- S_O near the interface of monolayer WS2 capped with amorphous HfO2, 1.3 Å into the amorphous HfO2 from interface 1, at a site bonded to 3 Hf, Fermi level at the VBM of monolayer WS2, against orthorhombic S8 and O2 molecules: HSE06+D3(BJ) (remark: one site in one model; not checked against measurements) defect formation energy in charge state +1 2.21 eV, defect formation energy in charge state 0 2.44 eV
- Ir(C2H4)2Cp adsorbed on Ir(111) precovered with 3.7 NH per nm², 1.61 nm² cell: RPBE//rev-vdW-DF2 (remark: the same calculation in rev-vdW-DF2 missed its lab check on clean surfaces; the layer has a lower arrangement that the search missed; the search may have missed a lower arrangement of the layer) formation energy (against Ir(C2H4)2Cp(g)) 0.10 eV
- atomic Ni on Si-terminated NiSi2(111) with 15.6 Si per nm² preadsorbed, 1.15 nm² cell: optB88-vdW//rev-vdW-DF2 (remark: the same calculation in rev-vdW-DF2 missed its lab check on clean surfaces) E_form relative to bulk Ni 0.01 eV, coverage-induced change in adsorption energy from the clean surface (positive if weaker) 0.24 eV
- Al(CH3CH(CH2)CH3)F adsorbed on Al-terminated NiAl(100): r2SCAN+rVV10//rev-vdW-DF2 (remark: the same calculation in rev-vdW-DF2 missed its lab check) reaction energy to form it from solid aluminum and gaseous CH4, HF and H2 -0.36 eV